{"formula": "methylated amorphous SiO2 (a model of SiOCH), with 2.8 Si-CH3 and 1.4 OH per nm²", "case": "bis(cyclopentadienyl)cobalt adsorbed, 1.45 nm² cell, gas at 10 Pa", "xc": "transition-state theory on optB88-vdW//r2SCAN+rVV10", "remark": "not checked against measurements; one patch of a glass that a learned potential made; the slab may have a lower form", "log10 of the equilibrium site occupancy (fraction of sites) by the intact molecule at 250 °C, neglecting reactions": -6.1}
{"formula": "a-Si₃N₄ surface bearing 4.3 NH₂ groups and 4.3 NH groups per nm²", "case": "ZrCl4 adsorbed, A = 1.16 nm², P = 10 Pa", "xc": "transition-state theory on HSE06-D3(BJ)//r2SCAN+rVV10", "remark": "not checked against measurements; one patch of a glass that a learned potential made; the slab has a lower form", "log10 of the equilibrium site occupancy (fraction of sites) by the intact molecule at 250 °C, neglecting reactions": 0.0}